First-principles data

Ag2BaO4Sn in I222; OFR2; heat of formation -1.36 eV per atom